Computed values

Q: What does LAK on r2SCAN geometries give for an O atom (bonded to 1 In and 2 Ga; 2.98 Å from the defect) at an O vacancy (charge +2; the missing O was bonded to 1 In, 1 Ga and 2 Zn; nearest metals Zn at 2.2 Å, Zn at 2.4 Å, In at 2.4 Å, Ga at 3.0 Å and In at 3.6 Å) in amorphous InGaZnO4 (remark: such values missed their lab check; a learned potential made the glass; includes a lasting rearrangement of the glass)?
A: The nuclear quadrupole coupling constant C_Q of ¹⁷O is 4.45 MHz.

Q: What does DFT-r2SCAN give for an O atom (bonded to 2 In and 2 Ga; 3.39 Å from the defect) at an O vacancy (charge 0; the missing O was bonded to 2 In and 1 Ga; nearest metals In at 1.5 Å, In at 1.8 Å, Ga at 1.9 Å, Ga at 3.5 Å and In at 3.6 Å) in indium gallium oxide (amorphous, 2 In per 1 Ga) (remark: such values missed their lab check; a learned potential made the glass; the sign means little, as η is near 1)?
A: The nuclear quadrupole coupling constant C_Q of ¹⁷O is -2.99 MHz and the ηQ is 0.92.

Task: estimate the HSE06 on r2SCAN geometries result for an O atom (bonded to 2 In and 1 Ga at 1.83 to 2.13 Å) (the lower in coupling of 2 such) in a-InGaZnO (In:Ga:Zn = 10:1:1) (defect-free, quenched sample 1) (remark: such values missed their lab check; a learned potential made the glass; the sign means little, as η is near 1).
Answer: nuclear quadrupole coupling constant C_Q of ¹⁷O -4.19 MHz

Task: estimate the DFT-r2SCAN result for an O atom (bonded to 3 In and 1 Ga at 1.87 to 2.21 Å) in amorphous In-Ga oxide (In:Ga = 3:1) (defect-free, quenched sample 4) (remark: such values missed their lab check; a learned potential made the glass; the sign means little, as η is near 1).
Answer: nuclear quadrupole coupling constant C_Q of ¹⁷O -2.68 MHz and ηQ 0.98

Q: What does HSE06 on r2SCAN geometries give for an O atom (bonded to 3 In and 1 Zn; 2.81 Å from the defect) at interstitial H (charge +1; as a hydroxyl; nearest metals Zn at 2.5 Å, In at 2.7 Å, In at 2.8 Å, In at 3.2 Å and In at 3.2 Å) in amorphous In-Ga-Zn oxide (In:Ga:Zn = 2:1:1) (remark: such values missed their lab check; a learned potential made the glass)?
A: The nuclear quadrupole coupling constant C_Q of ¹⁷O is -4.28 MHz.

Q: What does LAK on r2SCAN geometries give for an O atom (bonded to 1 In and 2 Ga at 1.85 to 2.11 Å) (the lower in coupling of 2 such) in amorphous In-Ga oxide (In:Ga = 1:5) (defect-free, quenched sample 2) (remark: such values missed their lab check; a learned potential made the glass)?
A: The nuclear quadrupole coupling constant C_Q of ¹⁷O is 4.67 MHz.

Q: What does DFT-r2SCAN give for an O atom (bonded to 1 In, 1 Ga and 1 Zn; 2.90 Å from the defect) at an O vacancy holding one H (charge -1; as H on metal; the missing O was bonded to 3 In; nearest metals In at 1.5 Å, In at 2.2 Å, Ga at 2.5 Å, In at 2.7 Å and In at 3.5 Å) in a-InGaZnO (In:Ga:Zn = 3:1:2) (remark: such values missed their lab check; a learned potential made the glass; it may ionize in a larger cell; metals trap two of the electrons, and in HSE06 such forms are almost never as stable as charge +1; includes a lasting rearrangement of the glass)?
A: The nuclear quadrupole coupling constant C_Q of ¹⁷O is 3.69 MHz and the ηQ is 0.63.

Q: What does LAK on r2SCAN geometries give for an O atom (bonded to 2 In, 1 Ga and 1 Zn; 3.82 Å from the defect) at an O vacancy holding one H (charge -1; as H on metal; the missing O was bonded to 3 In; nearest metals In at 2.1 Å, In at 2.1 Å, In at 2.2 Å, Ga at 3.3 Å and In at 3.3 Å) in a-InGaZnO (In:Ga:Zn = 2:1:2) (remark: such values missed their lab check; a learned potential made the glass; metals trap two of the electrons, and in HSE06 such forms are almost never as stable as charge +1)?
A: The nuclear quadrupole coupling constant C_Q of ¹⁷O is -2.44 MHz.